Simulation summary

Crystal & Space group & Theory & Remark & Result \\
\hline
LaIrPt & Imma & r2SCAN & - & volume 19.4 Å³/atom \\
NaLiTlSb & R3m & SCAN & - & density of states within about 0.2 eV of the Fermi level 0.104 states/eV per atom \\
LiRhGa2 & Fm-3m & HSE06 & doubtful: it includes the strain energy of another functional's geometry & energy of formation -0.67 eV/atom \\
BaMgAu2 & R-3m & SOGGA & - & energy of formation -0.58 eV/atom \\